Computed values

IrLi4O4 (I4/m, no. 87) by HISS (remark: not the ground state) → VRH shear modulus G 33.50 GPa, Hill-averaged Young's modulus 87.10 GPa, elastic stiffness c11 100.5 GPa, elastic stiffness c12 51.77 GPa, elastic stiffness c13 60.05 GPa, elastic stiffness c33 111.2 GPa
MnTi3S6 (R-3, no. 148) by PBEsol → enthalpy of formation -1.34 eV atom⁻¹
PbPt5P (P4/mmm, no. 123) by MACE-MPA-0 (machine-learned potential) → elastic stiffness c44 32.36 GPa, Poisson's ratio νH in the Hill approximation 0.400, speed of sound (longitudinal, polycrystalline) 3.759 km/s, aggregate shear-wave velocity VS 1.534 km/s, elastic-constant Debye temperature TD 202.1 K
C2H6Zn (P21/c, no. 14), pressurized to 2 GPa by HSE12s (remark: doubtful) → directional harmonic mean hole mass ⟨1/mh*⟩⁻¹ 1.908 m_0
In3La3Se2S4 (P1, no. 1) by PBEsol → electron effective mass m* 0.99 m_0
WV3O8 (Cmmm), -2% biaxial strain in the (001) plane by r2SCAN → DOS within ~0.4 eV of EF 0.371 states/eV per atom, spin polarization near the Fermi level 98.78 %, highest spin magnetic moment among all atomic sites 1.702 μB, elastic strain energy 11.84 meV per atom, average in-plane stress (tensile positive) -8.860 GPa
BiIn2Cu3 (Amm2, no. 38) by r2SCAN → cell volume per atom 19.7 Å3/atom
ZnNi2Hf (P4/mmm, no. 123) by PET-OMat-S (machine-learned potential) → elastic stiffness c44 57.71 GPa, Poisson's ratio νH in the Hill approximation 0.351, speed of sound (longitudinal, polycrystalline) 4.335 km/s, aggregate shear-wave velocity VS 2.079 km/s, elastic-constant Debye temperature TD 288.0 K